Computed values

[transition-state theory on rev-vdW-DF2//r²SCAN+rVV10 (no better than guessing on published processes)] TiN(111), with a full layer of NH in the places of the next N versus amorphous SiO2 with 4.1 OH per nm², initial uptake of MoCl5 after the inhibitor (dimethylamino)trimethylsilane (100 Pa; a layer with a one-molecule gap in each cell wherever it stays), under 10 Pa of precursor (remark: this method missed its lab check on sticking probabilities; first steps on ideal surfaces, not a film's selectivity; one patch of a glass that a learned potential made; the slab has a lower form; this approach missed its lab check on selectivity): log10 of the uptake rate on NH-covered TiN over that on SiO2 (250 °C) = 8.4